Calculated properties

formula	theory	remark	forward barrier E_a,fwd, referenced to the adsorbed reactant [eV]	transition-state energy relative to the gas-phase reactant [eV]
the reaction CH2NH* → CHNH* + H* on Mo(321)	RPBE//rev-vdW-DF2	-	0.47	-1.38
dissociation of H from adsorbed BH2OC(CH3)(CHC(CH3)(O)), leaving BHOC(CH3)(CHC(CH3)(O))* with H* also adsorbed, at Ru(0001)	RPBE//rev-vdW-DF2	the top lies below the separated reactants or products	-0.01	-0.56
surface reaction HCOOH_ads → CHOH_ads + O_ads on single-crystal Rh(111)	r2SCAN+rVV10//rev-vdW-DF2	the same calculation in rev-vdW-DF2 missed its lab check; the slab's lower magnetic state isn't used	1.04	0.11
surface reaction HCHO* → HCO* + H* on the Si-terminated IrSi(011) surface (axes b < a < c)	rev-vdW-DF2	this method missed its lab check	0.67	-1.17